Simulation summary

alpha-quartz SiO2 [No. 154], V_O-B_Si pair, μ_tot(q = +1) = 0 μB, μ_tot(q = 0) = 1 μB, q = 0 in a metastable atomic configuration
functional: DD-r2SCAN
remark: one vibration describes it poorly; such values missed their lab check
Huang–Rhys factor S for relaxation in charge state +1 from the geometry of charge state 0: 87
ħω_eff, charge state q = +1, along the +1/0 configuration coordinate: 34 meV
ħω_eff, charge state q = 0, along the +1/0 configuration coordinate: 17 meV
emission FWHM at 0 K for hole capture in charge state 0: 0.54 eV

β-Si3N4 [No. 176], point defect Ge_N, N site, CN = 3 (Si), d_avg = 1.73 Å, M = 0 μB (q = +3), 1 μB (q = +2), metastable at q = +3
functional: r2SCAN
remark: one charge is never the lowest (negative U); one vibration describes it poorly; one charge would lose its carrier to a band; from an extrapolated curve; such values missed their lab check
Huang–Rhys factor S for relaxation in charge state +3 from the geometry of charge state +2: 22